DFT results

Compound, Space group, Case, Functional, Result
Pd6Ge2Bi, Pnma, (011) surface, RPBE, E_ads(H) from RPBE -0.02 eV
Fe2Co3Al, P-3m1, (10-12) surface, RPBE, E_ads(H) from RPBE -0.60 eV; E_ads(N) from RPBE -0.55 eV; DFT-RPBE ΔΔE_ads(H − N) -0.04 eV